Computed values

Compound, Symmetry, Method, Remark, E_form [eV/atom], measured
YGaGe, "P3m1, no. 156", r²SCAN+D3(BJ)-ATM, -, -0.8, -
orthorhombic perovskite MgTiO3, -, DFT-HSE06, -, -3.0, MgTiO3 (R-3): formation enthalpy -1571.1 kJ/mol (298 K)
CdSiN2, "I-42d, no. 122", DFT-PBEsol, -, -0.7, -
Ta2GaC, R3m, rSCAN, doubtful: it includes the strain energy of another functional's geometry, -0.6, -
HfTaCN, "P3m1, no. 156", PET-MAD-S 1.6 (machine-learned potential), -, -1.2, -
ZnCd5S2SeTe3, Cm, DFT-PBEsol, -, -0.5, -
ordered Sn0.5Ge0.5O, "Pc, no. 7", DFT (LDA), doubtful: it includes the strain energy of another functional's geometry, -1.4, -
PtPd3P, "C2/m, no. 12", vdW-DF, doubtful: it includes the strain energy of another functional's geometry, -0.2, -
HfS, "I4_1md, no. 109", DFT-HSE06, doubtful: it includes the strain energy of another functional's geometry, -1.6, -
Ba2SeTe, Pmmn, SCAN, -, -2.2, -
Ag2H2F5, Immm, DFT-HSE06, doubtful: it includes the strain energy of another functional's geometry, -1.3, -
Sc6Te2Se, "C2/m, no. 12", PET-MAD-S 1.6 (machine-learned potential), -, -1.0, -
AlP3, "R-3m, no. 166", DFT (LDA), doubtful: it includes the strain energy of another functional's geometry, -0.3, -
ZnGeSbP, I212121, AM05, doubtful: it includes the strain energy of another functional's geometry, 0.0, -
PdAuAgCu, "P4mm, no. 99", PET-MAD-S 1.6 (machine-learned potential), -, -0.1, -
PtAg, "R-3m, no. 166", PET-OMat-S (machine-learned potential), -, 0.0, -
Y4As2PSb, "Cmmm, no. 65", PET-MAD-S 1.6 (machine-learned potential), -, -1.7, -
Y6Ga2O, "Fm-3m, no. 225", MS1, -, -0.9, -
Ba2Mg4Te5S, C2, DFT-HSE06, -, -1.4, -
Hf6AuAs2, "P-62m, no. 189", DFT-r2SCAN, -, -0.7, -
Ag3Sc2AlO6, "C2/m, no. 12", DFT-PBEsol, -, -2.2, -
Ga6As5N, P31m, DFT-r2SCAN, -, -0.4, -
LiSr4B3N6, Im-3m, DFT (LDA), doubtful: it includes the strain energy of another functional's geometry, -1.5, -
Zr6Zn5In, "Immm, no. 71", DFT-HSE06, doubtful: it includes the strain energy of another functional's geometry, -0.3, -